Calculated properties

Task: estimate the rev-vdW-DF2 result for solid Mo(1,1,1,5,5,5-hexafluoroacetylacetonate)3 (crystalline molecular solid, P-3 symmetry, primitive-cell Z = 6).
Answer: mean Mo-O bond length 2.034 Å, shortest intermolecular F-H contact 2.40 Å, shortest intermolecular F-C contact 3.05 Å, shortest intermolecular F-F contact 2.85 Å and shortest intermolecular Mo-F contact 3.95 Å